Relaxed structures from a DFT study of atomic H adsorbed on Ir(111) precovered with 2.5 (Cp) per nm²

They can include metastable forms and reference structures, such as a clean host or a free molecule. Learned potentials proposed many of the starting structures, and made any amorphous part.

A slab (C20H21Ir150), relaxed in rev-vdW-DF2 with the first 100 atoms held:
191
Lattice="13.643 0 0 -6.8215 11.8152 0 0 0 27.5" pbc="T T F"
Ir 1.364 0.788 6
Ir 4.093 0.788 6
Ir 6.821 0.788 6
Ir 9.55 0.788 6
Ir 12.279 0.788 6
Ir 0 3.151 6
Ir 2.729 3.151 6
Ir 5.457 3.151 6
Ir 8.186 3.151 6
Ir 10.914 3.151 6
Ir -1.364 5.514 6
Ir 1.364 5.514 6
Ir 4.093 5.514 6
Ir 6.822 5.514 6
Ir 9.55 5.514 6
Ir -2.729 7.877 6
Ir 0 7.877 6
Ir 2.729 7.877 6
Ir 5.457 7.877 6
Ir 8.186 7.877 6
Ir -4.093 10.24 6
Ir -1.364 10.24 6
Ir 1.364 10.24 6
Ir 4.093 10.24 6
Ir 6.822 10.24 6
Ir 0 0 8.228
Ir 2.729 0 8.228
Ir 5.457 0 8.228
Ir 8.186 0 8.228
Ir 10.914 0 8.228
Ir -1.364 2.363 8.228
Ir 1.364 2.363 8.228
Ir 4.093 2.363 8.228
Ir 6.822 2.363 8.228
Ir 9.55 2.363 8.228
Ir -2.729 4.726 8.228
Ir 0 4.726 8.228
Ir 2.729 4.726 8.228
Ir 5.457 4.726 8.228
Ir 8.186 4.726 8.228
Ir -4.093 7.089 8.228
Ir -1.364 7.089 8.228
Ir 1.364 7.089 8.228
Ir 4.093 7.089 8.228
Ir 6.821 7.089 8.228
Ir -5.457 9.452 8.228
Ir -2.729 9.452 8.228
Ir 0 9.452 8.228
Ir 2.729 9.452 8.228
Ir 5.457 9.452 8.228
Ir 0 1.575 10.456
Ir 2.729 1.575 10.456
Ir 5.457 1.575 10.456
Ir 8.186 1.575 10.456
Ir 10.914 1.575 10.456
Ir -1.364 3.938 10.456
Ir 1.364 3.938 10.456
Ir 4.093 3.938 10.456
Ir 6.822 3.938 10.456
Ir 9.55 3.938 10.456
Ir -2.729 6.301 10.456
Ir 0 6.301 10.456
Ir 2.729 6.301 10.456
Ir 5.457 6.301 10.456
Ir 8.186 6.301 10.456
Ir -4.093 8.665 10.456
Ir -1.364 8.665 10.456
Ir 1.364 8.665 10.456
Ir 4.093 8.665 10.456
Ir 6.821 8.665 10.456
Ir -5.457 11.027 10.456
Ir -2.729 11.027 10.456
Ir 0 11.027 10.456
Ir 2.729 11.027 10.456
Ir 5.457 11.027 10.456
Ir 1.364 0.788 12.684
Ir 4.093 0.788 12.684
Ir 6.821 0.788 12.684
Ir 9.55 0.788 12.684
Ir 12.279 0.788 12.684
Ir 0 3.151 12.684
Ir 2.729 3.151 12.684
Ir 5.457 3.151 12.684
Ir 8.186 3.151 12.684
Ir 10.914 3.151 12.684
Ir -1.364 5.514 12.684
Ir 1.364 5.514 12.684
Ir 4.093 5.514 12.684
Ir 6.822 5.514 12.684
Ir 9.55 5.514 12.684
Ir -2.729 7.877 12.684
Ir 0 7.877 12.684
Ir 2.729 7.877 12.684
Ir 5.457 7.877 12.684
Ir 8.186 7.877 12.684
Ir -4.093 10.24 12.684
Ir -1.364 10.24 12.684
Ir 1.364 10.24 12.684
Ir 4.093 10.24 12.684
Ir 6.822 10.24 12.684
Ir -0.005 0.013 14.913
Ir 2.731 0.003 14.909
Ir 8.188 0.019 14.93
Ir -1.351 2.35 14.906
Ir 1.361 2.364 14.906
Ir 4.084 2.364 14.89
Ir 6.83 2.367 14.917
Ir 9.537 2.369 14.903
Ir -2.729 4.727 14.898
Ir 0.018 4.718 14.902
Ir 2.722 4.732 14.924
Ir 8.181 4.713 14.906
Ir -4.096 7.105 14.902
Ir -1.363 7.104 14.902
Ir 1.373 7.085 14.897
Ir 4.094 7.088 14.912
Ir 6.806 7.076 14.898
Ir -5.449 9.441 14.916
Ir -2.729 9.447 14.905
Ir -0.007 9.439 14.905
Ir 5.443 9.443 14.899
Ir 2.741 9.453 14.92
Ir -1.366 11.809 14.892
Ir 4.086 11.809 14.888
Ir 5.475 4.734 14.951
Ir 5.42 1.55 17.046
Ir 10.927 1.557 17.044
Ir 4.095 3.915 17.034
Ir -1.39 3.957 17.034
Ir -2.731 6.267 17.04
Ir 8.185 6.315 17.046
Ir 1.337 8.66 17.046
Ir 6.827 8.67 17.042
Ir -5.491 11.008 17.033
Ir 0.002 11.017 17.041
Ir 2.741 1.568 17.142
Ir 9.572 3.949 17.129
Ir 0.002 6.303 17.056
Ir 2.703 6.31 17.14
Ir -2.725 11.037 17.139
Ir 2.728 11.031 17.138
Ir 5.445 11.036 17.062
Ir -0.032 1.547 17.279
Ir 8.183 1.54 17.261
Ir 6.794 3.932 17.272
Ir 1.353 3.955 17.278
Ir 5.462 6.303 17.28
Ir -1.344 8.65 17.279
Ir -4.127 8.656 17.276
Ir 4.077 8.697 17.266
H 2.719 11.025 18.745
C 2.219 1.841 19.188
C 9.068 3.645 19.18
C 3.212 6.613 19.192
C -2.731 10.459 19.19
C 0.837 1.271 19.27
C 7.503 1.832 19.301
C 8.9 2.164 19.254
C -0.128 2.339 19.311
C 6.735 3.108 19.305
C 2.024 3.322 19.267
C 0.618 3.629 19.31
C 7.679 4.191 19.266
C 4.608 6.069 19.273
C 5.549 7.158 19.311
C 3.381 8.096 19.262
C -3.477 8.178 19.31
C -1.986 8.179 19.312
C 4.778 8.43 19.308
C -3.918 9.548 19.27
C -1.546 9.547 19.274
H 9.688 1.509 19.63
H 2.591 8.747 19.638
H 0.649 0.277 19.681
H 2.794 3.969 19.687
H 4.812 5.091 19.71
H 7.485 5.179 19.685
H 5.178 9.348 19.74
H -4.87 9.885 19.684
H -0.591 9.887 19.68
H 7.105 0.921 19.751
H 2.984 1.405 19.844
H -1.12 2.253 19.758
H 5.745 3.164 19.761
H 9.836 4.104 19.816
H 0.197 4.532 19.755
H 6.542 7.104 19.759
H -4.045 7.362 19.758
H -1.416 7.36 19.753
H -2.726 11.341 19.842
H 2.452 6.173 19.851

A slab (C20H21Ir150), relaxed in rev-vdW-DF2 with the first 100 atoms held:
191
Lattice="13.643 0 0 -6.8215 11.8152 0 0 0 27.5" pbc="T T F"
Ir 1.364 0.788 6
Ir 4.093 0.788 6
Ir 6.821 0.788 6
Ir 9.55 0.788 6
Ir 12.279 0.788 6
Ir 0 3.151 6
Ir 2.729 3.151 6
Ir 5.457 3.151 6
Ir 8.186 3.151 6
Ir 10.914 3.151 6
Ir -1.364 5.514 6
Ir 1.364 5.514 6
Ir 4.093 5.514 6
Ir 6.822 5.514 6
Ir 9.55 5.514 6
Ir -2.729 7.877 6
Ir 0 7.877 6
Ir 2.729 7.877 6
Ir 5.457 7.877 6
Ir 8.186 7.877 6
Ir -4.093 10.24 6
Ir -1.364 10.24 6
Ir 1.364 10.24 6
Ir 4.093 10.24 6
Ir 6.822 10.24 6
Ir 0 0 8.228
Ir 2.729 0 8.228
Ir 5.457 0 8.228
Ir 8.186 0 8.228
Ir 10.914 0 8.228
Ir -1.364 2.363 8.228
Ir 1.364 2.363 8.228
Ir 4.093 2.363 8.228
Ir 6.822 2.363 8.228
Ir 9.55 2.363 8.228
Ir -2.729 4.726 8.228
Ir 0 4.726 8.228
Ir 2.729 4.726 8.228
Ir 5.457 4.726 8.228
Ir 8.186 4.726 8.228
Ir -4.093 7.089 8.228
Ir -1.364 7.089 8.228
Ir 1.364 7.089 8.228
Ir 4.093 7.089 8.228
Ir 6.821 7.089 8.228
Ir -5.457 9.452 8.228
Ir -2.729 9.452 8.228
Ir 0 9.452 8.228
Ir 2.729 9.452 8.228
Ir 5.457 9.452 8.228
Ir 0 1.575 10.456
Ir 2.729 1.575 10.456
Ir 5.457 1.575 10.456
Ir 8.186 1.575 10.456
Ir 10.914 1.575 10.456
Ir -1.364 3.938 10.456
Ir 1.364 3.938 10.456
Ir 4.093 3.938 10.456
Ir 6.822 3.938 10.456
Ir 9.55 3.938 10.456
Ir -2.729 6.301 10.456
Ir 0 6.301 10.456
Ir 2.729 6.301 10.456
Ir 5.457 6.301 10.456
Ir 8.186 6.301 10.456
Ir -4.093 8.665 10.456
Ir -1.364 8.665 10.456
Ir 1.364 8.665 10.456
Ir 4.093 8.665 10.456
Ir 6.821 8.665 10.456
Ir -5.457 11.027 10.456
Ir -2.729 11.027 10.456
Ir 0 11.027 10.456
Ir 2.729 11.027 10.456
Ir 5.457 11.027 10.456
Ir 1.364 0.788 12.684
Ir 4.093 0.788 12.684
Ir 6.821 0.788 12.684
Ir 9.55 0.788 12.684
Ir 12.279 0.788 12.684
Ir 0 3.151 12.684
Ir 2.729 3.151 12.684
Ir 5.457 3.151 12.684
Ir 8.186 3.151 12.684
Ir 10.914 3.151 12.684
Ir -1.364 5.514 12.684
Ir 1.364 5.514 12.684
Ir 4.093 5.514 12.684
Ir 6.822 5.514 12.684
Ir 9.55 5.514 12.684
Ir -2.729 7.877 12.684
Ir 0 7.877 12.684
Ir 2.729 7.877 12.684
Ir 5.457 7.877 12.684
Ir 8.186 7.877 12.684
Ir -4.093 10.24 12.684
Ir -1.364 10.24 12.684
Ir 1.364 10.24 12.684
Ir 4.093 10.24 12.684
Ir 6.822 10.24 12.684
Ir 2.724 0.018 14.903
Ir 5.455 0.022 14.898
Ir 10.92 0.019 14.93
Ir 1.372 2.355 14.917
Ir 4.09 2.365 14.907
Ir 6.809 2.361 14.904
Ir 9.562 2.37 14.916
Ir 12.267 2.371 14.905
Ir -0.002 4.737 14.92
Ir 2.732 4.732 14.912
Ir 5.454 4.732 14.91
Ir 8.203 4.736 14.949
Ir 10.914 4.715 14.91
Ir -1.347 7.073 14.904
Ir 1.362 7.088 14.908
Ir 4.095 7.083 14.913
Ir 6.819 7.089 14.912
Ir 9.534 7.073 14.896
Ir 0.017 9.44 14.898
Ir 2.72 9.442 14.904
Ir 8.166 9.441 14.897
Ir -2.733 9.453 14.897
Ir 5.466 9.45 14.917
Ir 1.369 11.813 14.88
Ir 6.815 11.81 14.888
Ir 8.155 1.531 17.047
Ir 1.34 3.918 17.033
Ir 6.824 3.92 17.033
Ir -2.732 6.327 17.045
Ir -4.067 8.683 17.041
Ir -1.398 8.681 17.038
Ir 4.079 8.69 17.032
Ir -2.729 10.992 17.038
Ir 0.015 1.551 17.05
Ir -1.364 3.931 17.122
Ir 4.088 3.944 17.137
Ir 2.735 6.305 17.129
Ir 5.447 6.298 17.132
Ir -5.465 11.032 17.058
Ir 0.005 11.032 17.057
Ir 2.701 11.024 17.061
Ir 5.46 11.031 17.138
Ir 10.906 1.534 17.268
Ir 2.694 1.562 17.276
Ir 5.477 1.56 17.282
Ir 9.524 3.932 17.269
Ir -0.022 6.291 17.269
Ir 8.196 6.304 17.276
Ir 1.359 8.704 17.279
Ir 6.808 8.696 17.26
H 5.444 11.02 18.746
C 4.076 3.363 19.188
C -1.858 3.639 19.178
C 2.249 6.607 19.18
C 5.947 6.6 19.184
C 3.34 1.079 19.309
C 4.83 1.084 19.311
C 10.22 1.826 19.305
C 11.616 2.158 19.26
C 2.893 2.447 19.27
C 5.265 2.455 19.273
C 9.453 3.103 19.303
C 10.396 4.186 19.263
C 0.877 6.017 19.255
C 7.343 6.062 19.269
C -0.107 7.066 19.306
C 8.281 7.153 19.307
C 2.032 8.086 19.271
C 6.11 8.085 19.255
C 0.621 8.368 19.312
C 7.506 8.424 19.302
H 12.406 1.505 19.636
H 5.323 8.736 19.639
H 2.771 0.259 19.748
H 9.818 0.914 19.749
H 1.94 2.779 19.685
H 6.211 2.797 19.695
H 0.721 5.014 19.656
H 7.541 5.082 19.704
H 10.203 5.173 19.685
H 2.789 8.754 19.685
H 7.903 9.34 19.74
H 5.403 0.269 19.756
H 8.466 3.163 19.762
H -1.104 4.093 19.833
H 4.073 4.24 19.848
H 5.198 6.147 19.846
H 3.015 6.174 19.836
H -1.094 6.967 19.762
H 9.275 7.106 19.754
H 0.186 9.264 19.755

A slab (C20H21Ir150), relaxed in rev-vdW-DF2 with the first 100 atoms held:
191
Lattice="13.643 0 0 -6.8215 11.8152 0 0 0 27.5" pbc="T T F"
Ir 1.364 0.788 6
Ir 4.093 0.788 6
Ir 6.821 0.788 6
Ir 9.55 0.788 6
Ir 12.279 0.788 6
Ir 0 3.151 6
Ir 2.729 3.151 6
Ir 5.457 3.151 6
Ir 8.186 3.151 6
Ir 10.914 3.151 6
Ir -1.364 5.514 6
Ir 1.364 5.514 6
Ir 4.093 5.514 6
Ir 6.822 5.514 6
Ir 9.55 5.514 6
Ir -2.729 7.877 6
Ir 0 7.877 6
Ir 2.729 7.877 6
Ir 5.457 7.877 6
Ir 8.186 7.877 6
Ir -4.093 10.24 6
Ir -1.364 10.24 6
Ir 1.364 10.24 6
Ir 4.093 10.24 6
Ir 6.822 10.24 6
Ir 0 0 8.228
Ir 2.729 0 8.228
Ir 5.457 0 8.228
Ir 8.186 0 8.228
Ir 10.914 0 8.228
Ir -1.364 2.363 8.228
Ir 1.364 2.363 8.228
Ir 4.093 2.363 8.228
Ir 6.822 2.363 8.228
Ir 9.55 2.363 8.228
Ir -2.729 4.726 8.228
Ir 0 4.726 8.228
Ir 2.729 4.726 8.228
Ir 5.457 4.726 8.228
Ir 8.186 4.726 8.228
Ir -4.093 7.089 8.228
Ir -1.364 7.089 8.228
Ir 1.364 7.089 8.228
Ir 4.093 7.089 8.228
Ir 6.821 7.089 8.228
Ir -5.457 9.452 8.228
Ir -2.729 9.452 8.228
Ir 0 9.452 8.228
Ir 2.729 9.452 8.228
Ir 5.457 9.452 8.228
Ir 0 1.575 10.456
Ir 2.729 1.575 10.456
Ir 5.457 1.575 10.456
Ir 8.186 1.575 10.456
Ir 10.914 1.575 10.456
Ir -1.364 3.938 10.456
Ir 1.364 3.938 10.456
Ir 4.093 3.938 10.456
Ir 6.822 3.938 10.456
Ir 9.55 3.938 10.456
Ir -2.729 6.301 10.456
Ir 0 6.301 10.456
Ir 2.729 6.301 10.456
Ir 5.457 6.301 10.456
Ir 8.186 6.301 10.456
Ir -4.093 8.665 10.456
Ir -1.364 8.665 10.456
Ir 1.364 8.665 10.456
Ir 4.093 8.665 10.456
Ir 6.821 8.665 10.456
Ir -5.457 11.027 10.456
Ir -2.729 11.027 10.456
Ir 0 11.027 10.456
Ir 2.729 11.027 10.456
Ir 5.457 11.027 10.456
Ir 1.364 0.788 12.684
Ir 4.093 0.788 12.684
Ir 6.821 0.788 12.684
Ir 9.55 0.788 12.684
Ir 12.279 0.788 12.684
Ir 0 3.151 12.684
Ir 2.729 3.151 12.684
Ir 5.457 3.151 12.684
Ir 8.186 3.151 12.684
Ir 10.914 3.151 12.684
Ir -1.364 5.514 12.684
Ir 1.364 5.514 12.684
Ir 4.093 5.514 12.684
Ir 6.822 5.514 12.684
Ir 9.55 5.514 12.684
Ir -2.729 7.877 12.684
Ir 0 7.877 12.684
Ir 2.729 7.877 12.684
Ir 5.457 7.877 12.684
Ir 8.186 7.877 12.684
Ir -4.093 10.24 12.684
Ir -1.364 10.24 12.684
Ir 1.364 10.24 12.684
Ir 4.093 10.24 12.684
Ir 6.822 10.24 12.684
Ir 0.002 0.019 14.898
Ir 2.727 0.022 14.901
Ir 8.186 0.019 14.924
Ir -1.352 2.358 14.912
Ir 1.364 2.365 14.907
Ir 4.081 2.361 14.905
Ir 6.833 2.371 14.915
Ir 9.539 2.373 14.906
Ir -2.731 4.736 14.919
Ir 0.005 4.731 14.913
Ir 2.726 4.731 14.911
Ir 5.474 4.735 14.949
Ir 8.186 4.715 14.909
Ir -4.075 7.073 14.904
Ir -1.367 7.087 14.91
Ir 1.365 7.083 14.917
Ir 4.092 7.087 14.913
Ir 6.804 7.072 14.897
Ir -2.711 9.44 14.898
Ir -0.012 9.443 14.908
Ir 2.737 9.445 14.909
Ir 5.44 9.439 14.897
Ir 8.182 9.453 14.897
Ir -1.361 11.812 14.878
Ir 4.09 11.813 14.878
Ir 5.43 1.533 17.046
Ir -1.389 3.915 17.032
Ir 4.096 3.919 17.034
Ir 8.181 6.326 17.044
Ir -4.128 8.681 17.038
Ir 1.36 8.663 17.038
Ir 6.849 8.683 17.04
Ir -5.459 10.991 17.038
Ir 10.928 1.542 17.052
Ir 1.361 3.94 17.138
Ir 9.552 3.929 17.122
Ir 0.004 6.302 17.13
Ir 2.72 6.3 17.136
Ir -2.72 11.028 17.056
Ir -0.042 11.035 17.089
Ir 2.767 11.044 17.087
Ir 5.441 11.032 17.059
Ir 8.187 1.543 17.272
Ir -0.033 1.561 17.275
Ir 2.748 1.559 17.281
Ir 6.797 3.929 17.272
Ir -2.751 6.284 17.268
Ir 5.468 6.303 17.278
Ir -1.384 8.69 17.281
Ir 4.087 8.701 17.271
H 1.351 10.388 18.125
C 1.35 3.363 19.189
C 9.062 3.642 19.181
C -0.487 6.603 19.183
C 3.222 6.61 19.188
C 0.613 1.079 19.309
C 2.103 1.083 19.311
C 7.494 1.834 19.312
C 8.891 2.161 19.267
C 0.167 2.446 19.271
C 2.538 2.454 19.273
C 6.729 3.111 19.308
C 7.674 4.192 19.265
C -1.853 6.002 19.255
C 4.612 6.057 19.271
C -2.846 7.043 19.308
C 5.563 7.137 19.309
C -0.717 8.08 19.275
C 3.402 8.094 19.267
C -2.129 8.35 19.314
C 4.802 8.416 19.308
H 9.68 1.509 19.647
H 0.043 0.259 19.747
H 7.086 0.922 19.749
H -0.787 2.778 19.686
H 3.485 2.795 19.695
H -2.002 4.997 19.651
H 4.801 5.074 19.702
H 7.483 5.18 19.684
H 2.626 8.745 19.67
H 0.033 8.752 19.693
H 5.213 9.327 19.745
H 2.676 0.268 19.754
H 5.743 3.172 19.768
H 9.817 4.098 19.835
H 1.347 4.241 19.848
H 0.282 6.175 19.839
H -3.833 6.935 19.761
H 6.556 7.08 19.755
H -2.571 9.244 19.755
H 2.47 6.163 19.851

A slab (C20H21Ir150), relaxed in rev-vdW-DF2 with the first 100 atoms held:
191
Lattice="13.643 0 0 -6.8215 11.8152 0 0 0 27.5" pbc="T T F"
Ir 1.364 0.788 6
Ir 4.093 0.788 6
Ir 6.821 0.788 6
Ir 9.55 0.788 6
Ir 12.279 0.788 6
Ir 0 3.151 6
Ir 2.729 3.151 6
Ir 5.457 3.151 6
Ir 8.186 3.151 6
Ir 10.914 3.151 6
Ir -1.364 5.514 6
Ir 1.364 5.514 6
Ir 4.093 5.514 6
Ir 6.822 5.514 6
Ir 9.55 5.514 6
Ir -2.729 7.877 6
Ir 0 7.877 6
Ir 2.729 7.877 6
Ir 5.457 7.877 6
Ir 8.186 7.877 6
Ir -4.093 10.24 6
Ir -1.364 10.24 6
Ir 1.364 10.24 6
Ir 4.093 10.24 6
Ir 6.822 10.24 6
Ir 0 0 8.228
Ir 2.729 0 8.228
Ir 5.457 0 8.228
Ir 8.186 0 8.228
Ir 10.914 0 8.228
Ir -1.364 2.363 8.228
Ir 1.364 2.363 8.228
Ir 4.093 2.363 8.228
Ir 6.822 2.363 8.228
Ir 9.55 2.363 8.228
Ir -2.729 4.726 8.228
Ir 0 4.726 8.228
Ir 2.729 4.726 8.228
Ir 5.457 4.726 8.228
Ir 8.186 4.726 8.228
Ir -4.093 7.089 8.228
Ir -1.364 7.089 8.228
Ir 1.364 7.089 8.228
Ir 4.093 7.089 8.228
Ir 6.821 7.089 8.228
Ir -5.457 9.452 8.228
Ir -2.729 9.452 8.228
Ir 0 9.452 8.228
Ir 2.729 9.452 8.228
Ir 5.457 9.452 8.228
Ir 0 1.575 10.456
Ir 2.729 1.575 10.456
Ir 5.457 1.575 10.456
Ir 8.186 1.575 10.456
Ir 10.914 1.575 10.456
Ir -1.364 3.938 10.456
Ir 1.364 3.938 10.456
Ir 4.093 3.938 10.456
Ir 6.822 3.938 10.456
Ir 9.55 3.938 10.456
Ir -2.729 6.301 10.456
Ir 0 6.301 10.456
Ir 2.729 6.301 10.456
Ir 5.457 6.301 10.456
Ir 8.186 6.301 10.456
Ir -4.093 8.665 10.456
Ir -1.364 8.665 10.456
Ir 1.364 8.665 10.456
Ir 4.093 8.665 10.456
Ir 6.821 8.665 10.456
Ir -5.457 11.027 10.456
Ir -2.729 11.027 10.456
Ir 0 11.027 10.456
Ir 2.729 11.027 10.456
Ir 5.457 11.027 10.456
Ir 1.364 0.788 12.684
Ir 4.093 0.788 12.684
Ir 6.821 0.788 12.684
Ir 9.55 0.788 12.684
Ir 12.279 0.788 12.684
Ir 0 3.151 12.684
Ir 2.729 3.151 12.684
Ir 5.457 3.151 12.684
Ir 8.186 3.151 12.684
Ir 10.914 3.151 12.684
Ir -1.364 5.514 12.684
Ir 1.364 5.514 12.684
Ir 4.093 5.514 12.684
Ir 6.822 5.514 12.684
Ir 9.55 5.514 12.684
Ir -2.729 7.877 12.684
Ir 0 7.877 12.684
Ir 2.729 7.877 12.684
Ir 5.457 7.877 12.684
Ir 8.186 7.877 12.684
Ir -4.093 10.24 12.684
Ir -1.364 10.24 12.684
Ir 1.364 10.24 12.684
Ir 4.093 10.24 12.684
Ir 6.822 10.24 12.684
Ir 0.008 0.006 14.915
Ir 2.714 0.009 14.905
Ir 8.185 0.001 14.907
Ir 1.364 2.352 14.91
Ir 4.089 2.373 14.918
Ir 6.826 2.368 14.91
Ir 9.548 2.368 14.909
Ir -0.015 4.709 14.896
Ir 2.748 4.715 14.91
Ir 5.453 4.725 14.907
Ir 8.187 4.717 14.91
Ir 10.914 4.724 14.91
Ir -4.084 7.08 14.906
Ir -1.38 7.076 14.896
Ir 1.364 7.091 14.9
Ir 4.11 7.084 14.911
Ir 6.804 7.077 14.907
Ir 5.453 9.447 14.887
Ir -5.463 9.472 14.919
Ir -2.726 9.451 14.874
Ir 0.007 9.472 14.902
Ir 2.731 9.472 14.913
Ir -1.353 11.81 14.91
Ir 4.079 11.809 14.907
Ir -1.347 2.373 14.95
Ir 5.429 1.552 17.028
Ir 10.918 1.558 17.034
Ir 1.36 3.962 17.046
Ir 0.024 6.32 17.04
Ir 2.689 6.311 17.044
Ir 8.18 6.335 17.032
Ir 1.355 8.628 17.042
Ir 5.434 10.999 17.046
Ir 2.728 1.563 17.123
Ir 8.181 1.585 17.129
Ir 6.831 3.942 17.119
Ir 9.541 3.941 17.132
Ir -4.082 8.672 17.06
Ir -1.382 8.673 17.06
Ir 4.105 8.672 17.121
Ir 6.823 8.658 17.06
Ir -2.719 10.99 17.05
Ir -0.022 1.57 17.27
Ir -1.357 3.946 17.277
Ir 4.074 3.922 17.264
Ir 5.461 6.329 17.294
Ir -2.749 6.351 17.268
Ir -5.455 10.969 17.281
Ir -0.039 11.017 17.274
Ir 2.741 11.021 17.294
H 4.176 8.707 18.721
C 8.15 1.03 19.183
C 2.237 1.268 19.181
C 4.991 3.615 19.246
C 6.359 4.213 19.174
C 10.035 4.252 19.183
C 6.964 0.118 19.264
C 9.335 0.119 19.28
C -0.099 0.744 19.304
C 0.85 1.822 19.264
C 11.428 3.707 19.269
C 4.002 4.658 19.312
C -1.27 4.793 19.307
C 6.135 5.69 19.279
C 10.205 5.737 19.262
C 4.723 5.96 19.326
C -2.038 6.067 19.305
C 0.584 10.565 19.316
C 2.072 10.567 19.325
C -6.161 11.278 19.312
C -4.761 11.601 19.269
H 4.839 2.607 19.635
H 6.008 0.454 19.668
H 10.28 0.46 19.706
H 11.621 2.726 19.703
H 0.662 2.81 19.686
H 6.889 6.358 19.699
H 9.424 6.387 19.659
H -1.633 6.98 19.744
H -3.977 10.951 19.659
H 12.556 0.81 19.762
H 2.992 1.721 19.836
H 8.146 1.912 19.835
H 7.129 3.777 19.822
H 9.285 3.802 19.846
H 3.017 4.55 19.77
H -0.277 4.74 19.756
H 4.282 6.853 19.767
H 0.011 9.749 19.759
H 2.641 9.751 19.768
H 7.071 10.372 19.758
